DFT results

r²SCAN+rVV10 gives WTe3SeBr (P-1, #2) a mean Bader charge (W) of 0.98 e, a mean Bader charge (Te) of 0.03 e, a mean Bader charge (Se) of -0.52 e and a mean Bader charge (Br) of -0.54 e.

r²SCAN gives LaMgSiH (P4/nmm, #129) a mean Bader charge (La) of 1.61 e, a mean Bader charge (Mg) of 1.51 e, a mean Bader charge (Si) of -2.45 e and a mean Bader charge (H) of -0.66 e.

r²SCAN predicts that Ca3Ce2HfP6 (C2/m, #12) has a mean Bader charge (Ca) of 1.45 e, a mean Bader charge (Ce) of 1.71 e, a mean Bader charge (Hf) of 1.98 e and a mean Bader charge (P) of -1.62 e.

r²SCAN+rVV10 gives PtBi2 (Pnnm) a mean Bader charge (Pt) of -0.86 e and a mean Bader charge (Bi) of 0.43 e.

r²SCAN predicts that Pt2BiTe (P-6m2) has a mean Bader charge (Pt) of -0.55 e, a mean Bader charge (Bi) of 0.83 e and a mean Bader charge (Te) of 0.27 e.

r²SCAN gives Li2SrSiSe4 (I-42m, #121) a mean Bader charge (Li) of 0.89 e, a mean Bader charge (Sr) of 1.55 e, a mean Bader charge (Si) of 2.28 e and a mean Bader charge (Se) of -1.40 e.

r²SCAN gives BiMgTiO5 (P21/c, #14) a mean Bader charge (Bi) of 2.21 e, a mean Bader charge (Mg) of 1.77 e, a mean Bader charge (Ti) of 2.25 e and a mean Bader charge (O) of -1.25 e.

r²SCAN predicts that V6Ga5 (P63/mmc, #194) has a mean Bader charge (V) of 0.65 e and a mean Bader charge (Ga) of -0.78 e.

r²SCAN+rVV10 gives cubic K2PtBr6 a mean Bader charge (K) of 0.88 e, a mean Bader charge (Pt) of 0.66 e and a mean Bader charge (Br) of -0.40 e.

r²SCAN+U gives Ca3Mn2Ir2O12 (P1, #1) a mean Bader charge (Ca) of 1.60 e, a mean Bader charge (Mn) of 1.96 e, a mean Bader charge (Ir) of 2.13 e and a mean Bader charge (O) of -1.08 e.

r²SCAN predicts that La3Cu2Zn (Cmmm, #65) has a mean Bader charge (La) of 1.18 e, a mean Bader charge (Cu) of -1.24 e and a mean Bader charge (Zn) of -1.06 e.

r²SCAN predicts that SrRhAg (Imma, #74) has a mean Bader charge (Sr) of 1.29 e, a mean Bader charge (Rh) of -0.85 e and a mean Bader charge (Ag) of -0.45 e.

r²SCAN gives Hf4AlC2P (P-6m2, #187) a mean Bader charge (Hf) of 1.74 e, a mean Bader charge (Al) of -0.93 e, a mean Bader charge (C) of -2.22 e and a mean Bader charge (P) of -1.59 e.

r²SCAN gives Fe2TiAl (P4/mmm, #123) a mean Bader charge (Fe) of -1.29 e, a mean Bader charge (Ti) of 1.23 e and a mean Bader charge (Al) of 1.35 e.

r²SCAN+rVV10 predicts that La5CuBi3 (P63/mcm, #193) has a mean Bader charge (La) of 1.19 e, a mean Bader charge (Cu) of -1.09 e and a mean Bader charge (Bi) of -1.61 e.

r²SCAN gives Sr4MgNb3O12 (Im-3m) a mean Bader charge (Sr) of 1.64 e, a mean Bader charge (Mg) of 1.76 e, a mean Bader charge (Nb) of 2.73 e and a mean Bader charge (O) of -1.38 e.